DFT (r2SCAN) predicts that the (10-11) surface of Zr<sub>2</sub>Mg<sub>3</sub> (space group #166) (d<sub>slab</sub> = 11.0 Å) has an average DOS within approximately ±0.2 eV of the Fermi level of 0.801 states/eV per atom. hybrid DFT (HSE06) gives a neutral Sn vacancy (next to 2 Au, 3 Cu, 1 In and 3 Sn) in Au2Cu3InSn6 (space group Cm) (36-atom cell) an average DOS within approximately ±0.4 eV of the Fermi level of 0.323 states/eV per atom. hybrid DFT (HSE06) gives cubic BaF2 (space group Fm-3m) a unit-cell parameter a of 6.207 angstrom, a ρ of 4.869 g/cm3, a mean nearest-neighbour distance of 2.688 angstrom and a shortest interatomic distance of 2.688 angstrom. Measurements on it find a = 6.187 Å (fluorite type) and a density of 4.89 g/cm³ (printed as specific gravity). vdW-DF2 gives the (11-20) surface of AuSrP (space group #187) (d<sub>slab</sub> = 8.5 Å) a valence band maximum below the vacuum level of 3.2 eV. r2SCAN+D3(BJ) predicts that a neutral As vacancy in HfAsO4F (space group C2/m) (28-atom cell, from the pure elements) (remark: doubtful: it includes the strain energy of another functional's geometry) has an energy of formation of 9.9 eV. DFT (PBEsol) predicts that a neutral Hf antisite on the vanadium site (Hf<sub>V</sub>) (site 2 of 2) in V<sub>3</sub>HfC<sub>4</sub> (space group #166) (periodic cell with 32 atoms) has an average DOS within approximately ±0.4 eV of the Fermi level of 0.430 states/eV per atom. PBEsol+U gives Hg substituting for In (site 1 of 2) in monoclinic InVO4 (space group C2/m) (1 in 4) a calculated largest energy gap near the Fermi level of 2.863 eV and a calculated HOMO-LUMO energy gap ΔE<sub>HL</sub> of 0.000 eV. DFT (PBEsol) predicts that the (0001) surface of Cu<sub>2</sub>Rh (space group #164) (d<sub>slab</sub> = 6.3 Å) has a calculated band gap of 0.0 eV. DFT (r2SCAN) gives the (100) surface of SnLaO (space group #129) (d<sub>slab</sub> = 4.0 Å) a mean nearest-neighbour distance of 2.469 angstrom, an extent of the slab's atomic coordinates along the surface normal of 1.972 angstrom and a shortest interatomic distance of 2.279 angstrom. DFT (r2SCAN) gives an Al dopant on a Ga site (Al<sub>Ga</sub>) (next to 1 As and 3 Sb) in Ga<sub>2</sub>AsSb (space group #31) (site fraction 1/16) a calculated largest energy gap near the Fermi level of 0.398 eV and a calculated HOMO-LUMO energy gap ΔE<sub>HL</sub> of 0.398 eV. Experimentally, undoped GaAs0.5Sb0.5 (alloy, F-43m) has a band gap of 0.81 eV. HISS predicts that a (001) thin film of CaLiAs (~8 Å thick, outermost Ca replaced by Ba) has a valence band maximum below the vacuum level of 2.0 eV. DFT (r2SCAN) gives Fe substituting for Ir (next to 8 Ir and 4 Rh) in VIr6Rh (space group P4/mmm) (1 in 24) an average DOS within approximately ±0.4 eV of the Fermi level of 0.863 states/eV per atom, a DOS spin polarization near E<sub>F</sub> of -1.15 %, a total magnetic moment per cell of 4.27 Bohr magnetons and a maximum local spin moment of 3.263 Bohr magnetons. hybrid DFT (HSE06) predicts that the (010) surface of NiNbZrP (space group #11) (d<sub>slab</sub> = 8.9 Å) (remark: doubtful: it includes the strain energy of another functional's geometry) has a surface energy γ of 2.5 J m-2. hybrid DFT (HSE06) predicts that the (110) surface of L21 Ru<sub>2</sub>TiSi (d<sub>slab</sub> = 18.9 Å) has a workfunction of 4.3 eV. hybrid DFT (HSE06) predicts that F_O (2-fold site) in cadmium sulphate (CdSO₄) (space group No. 63) (1 in every 24 substituted) has a calculated largest energy gap near the Fermi level of 4.516 eV and a calculated HOMO-LUMO energy gap ΔE<sub>HL</sub> of 0.000 eV. DFT (PBEsol) predicts that V<sub>3</sub>Sc<sub>2</sub>O<sub>8</sub> (space group #12) has a polycrystalline longitudinal sound velocity of 8.027 km s⁻¹, a transverse elastic wave velocity in the polycrystal of 4.089 km s⁻¹ and a Debye temperature (elastic) of 620.9 K. DFT (PBEsol) predicts that Au<sub>2</sub>CaSiGe (space group #42) has a ρ of 9.147 g/cm3, a mean nearest-neighbour distance of 2.611 angstrom, an average distance from Ge to its 5 nearest neighbors of 2.580 angstrom and an average distance from Si to its 5 nearest neighbors of 2.487 angstrom. hybrid DFT (HSE06) gives a Sc-on-vanadium substitution (Sc_V) (6-fold site) in HfNbV₂O₈ (space group Cm, No. 8) (1 in every 6 substituted) a total magnetic moment per cell of 7 Bohr magnetons and a maximum local spin moment of 1.413 Bohr magnetons. hybrid DFT (HSE06) predicts that the (010) surface of ZnCd<sub>3</sub>Se<sub>3</sub>Te (space group #8) (d<sub>slab</sub> = 6.4 Å) has a calculated band gap of 2.6 eV. DFT (r2SCAN) predicts that an As dopant on a Ge site (As<sub>Ge</sub>) in Ti<sub>3</sub>Zr<sub>3</sub>Ge<sub>2</sub>Si (space group #157) (site fraction 1/12) has a unit-cell parameter a of 7.036 angstrom, a c of 3.761 angstrom, an average distance from the dopant site to its 9 nearest neighbors of 2.807 angstrom and a relative variation of the volume per atom of -0.144 %. hybrid DFT (HSE06) predicts that a P dopant on a Se site (P<sub>Se</sub>) (site 2 of 2) in a sheet of Pt<sub>2</sub>SSe<sub>3</sub> (site fraction 1/12) (remark: doubtful) has a workfunction of 5.6 eV. DFT (PBEsol) gives Al<sub>4</sub>GaLa<sub>3</sub>O<sub>12</sub> (space group #8) (remark: doubtful) a directionally averaged hole effective mass (harmonic mean) of 1.515 m_e. vdW-DF-cx predicts that the (001) surface of NiRu<sub>4</sub> (space group #71) (d<sub>slab</sub> = 6.5 Å) has an average DOS within approximately ±0.2 eV of the Fermi level of 1.254 states/eV per atom. DFT (r2SCAN) predicts that a neutral Hf antisite on the Cu site (Hf<sub>Cu</sub>) in ZnCuHf<sub>4</sub> (space group #124) (24-atom supercell, referenced to the pure elements) has an energy of formation of 1.2 eV. hybrid DFT (HSE06) gives Sc substituting for Ba in Ruddlesden-Popper Ba2SnO4 (space group I4/mmm) (1 in 10) a calculated largest energy gap near the Fermi level of 3.256 eV. DFT (PBEsol) predicts that a Mo dopant on a Mn site (Mo<sub>Mn</sub>) (next to 7 Al and 5 Mn) in rhombohedral Al<sub>8</sub>Mn<sub>5</sub> (site fraction 1/10) has an average DOS within approximately ±0.4 eV of the Fermi level of 0.682 states/eV per atom, a DOS spin polarization near E<sub>F</sub> of -5.44 %, a total magnetic moment per cell of 1.128 Bohr magnetons and a maximum local spin moment of 0.783 Bohr magnetons. vdW-DF predicts that the neutral In self-interstitial (In<sub>i</sub>) in AlGa<sub>2</sub>InS<sub>6</sub> (space group #15) (40-atom supercell, referenced to the pure elements) (remark: doubtful: it includes the strain energy of another functional's geometry) has an energy of formation of 3.2 eV. DFT (PBEsol) gives Ni<sub>3</sub>Fe<sub>5</sub>B<sub>4</sub> (space group #38) an enthalpy of formation of -0.3 eV per atom. PBEsol+DMFT predicts that a Mn dopant on a Ni site (Mn<sub>Ni</sub>) in Cu3Au-type InNi<sub>3</sub> (16.7% Mn doping) has a largest screened d-shell local moment in the paramagnetic phase of 3.627 Bohr magnetons and a max. d-shell μ<sub>inst</sub> of 3.756 Bohr magnetons. DFT (PBEsol) predicts that a neutral Sn monovacancy (V<sub>Sn</sub>) in SnFe<sub>2</sub>Ta (space group #225) (periodic cell with 32 atoms) (remark: not the ground state) has an average DOS within approximately ±0.4 eV of the Fermi level of 0.674 states/eV per atom, a DOS spin polarization near E<sub>F</sub> of 43.42 %, a total magnetic moment per cell of 4.031 Bohr magnetons and a maximum local spin moment of 0.493 Bohr magnetons. MACE-MPA-0 (machine-learned potential) gives the (010) surface of YHOSe (space group #11) (d<sub>slab</sub> = 17.8 Å) a surface energy γ of 0.6 J m-2. DFT (r2SCAN) predicts that a neutral C antisite on the Mo site (C<sub>Mo</sub>) (site 1 of 2) in MoTiSiC<sub>3</sub> (space group #156) (periodic cell with 48 atoms) has an average DOS within approximately ±0.4 eV of the Fermi level of 0.209 states/eV per atom.